DFT results

When the (110) surface of ScCo<sub>2</sub>Sb (Fm-3m) is calculated with r²SCAN, the surface energy is 1.56 J m⁻². We ran r²SCAN on the (101) surface of AgBiCu<sub>15</sub>Ga<sub>8</sub>Al<sub>7</sub>Te<sub>32</sub> (P1) and found that its surface energy is 0.35 J m⁻². We ran r²SCAN+rVV10 on the (110) surface of TiSb<sub>2</sub> (I4/mcm) and found that its surface energy is 1.19 J m⁻². When the (210) surface of TlBa<sub>4</sub>InTa<sub>2</sub>O<sub>12</sub> (P4/m) is calculated with r²SCAN (remark: may be polar), the surface energy is 1.27 J m⁻². When the (101) surface of VRe<sub>4</sub>B<sub>3</sub> (I4/mcm) is calculated with r²SCAN, the surface energy is 2.90 J m⁻². When the (0001) surface of Sc<sub>2</sub>Co<sub>3</sub>Ga (R-3m) is calculated with r²SCAN, the surface energy is 1.70 J m⁻². When the (100) surface of ThOs2P2 (P4/nmm) is calculated with r²SCAN, the surface energy is 1.62 J m⁻². We ran r²SCAN on the (120) surface of Zn<sub>8</sub>FeGa<sub>3</sub>O<sub>9</sub>N<sub>3</sub> (P1) and found that its surface energy is 1.24 J m⁻². When the (001) surface of MnFe<sub>6</sub>Co<sub>4</sub>Al (Pmm2) is calculated with r²SCAN, the surface energy is 1.44 J m⁻². We ran r²SCAN on the (0001) surface of Hf<sub>2</sub>Zr<sub>7</sub>N<sub>10</sub> (R-3m) and found that its surface energy is 0.48 J m⁻². When the (111) surface of Sr12GdBi11Cu12S36 (Pm) is calculated with r²SCAN (remark: perhaps lowered by a distortion), the surface energy is 0.50 J m⁻². When the (31-1) surface of Hf<sub>2</sub>ZrO<sub>6</sub> (P2<sub>1</sub>/c) is calculated with r²SCAN, the surface energy is 1.22 J m⁻². We ran r²SCAN on the (121) surface of ScMnCo (Imma) and found that its surface energy is 1.82 J m⁻². When Sc₂HgSe₂S₂(0001) (P-3m1) is calculated with r²SCAN+rVV10, the surface energy is 0.12 J m⁻². When the (111) surface of TaPd<sub>9</sub>In<sub>2</sub> (P4/mmm) is calculated with r²SCAN, the surface energy is 1.75 J m⁻². When the (211) surface of Ti<sub>3</sub>Si<sub>2</sub> (P4/mbm) is calculated with r²SCAN, the surface energy is 2.12 J m⁻².